First-principles data

Compound & Space group & Method & Fröhlich-model mass m* of valence-band holes [m_e] & Frohlich mass (electron) [m_e] \\
\hline
monoclinic SnHf3O8 & #3 & r2SCAN & 4.6 & 1.2 \\
tetragonal iron trigallide (FeGa3) & #136 & r2SCAN & 2.4 & 1.0 \\
cubic Mg6GeO8 & #225 & r2SCAN & 3.7 & 0.38 \\
tetragonal tricalcium aluminate (Ca3Al2O6) & #139 & r2SCAN & 1.4 & 0.65 \\
AgCuCdSiSe4 & I-4 & r2SCAN & 0.62 & 0.11 \\
1T-zirconium disulfide & - & r2SCAN & 1.2 & 0.85 \\
monoclinic Cu2SiSe3 & #9 & r2SCAN & 0.60 & 0.13 \\
chalcopyrite zinc silicon arsenide & #122 & r2SCAN & 0.27 & 0.40 \\
tetragonal Zn3MgS4 & #121 & r2SCAN & 0.91 & 0.22 \\
CaB4O7 & Pmn21 & r2SCAN & 4.5 & 2.1 \\
MgSb2O4 & P42/mbc & r2SCAN & 2.2 & 1.5 \\
rhombohedral aluminum monoxycarbide (Al2CO) & #166 & r2SCAN & 1.5 & 0.32 \\
monoclinic zinc orthovanadate (Zn3V2O8) & #15 & r2SCAN & 3.1 & 3.5 \\
ferroelectric LiTaO3 & R3c & r2SCAN & 3.1 & 1.4 \\
alpha-strontium aluminate & - & r2SCAN & 4.5 & 0.43 \\
9R-barium metasilicate & - & r2SCAN & 2.0 & 0.44 \\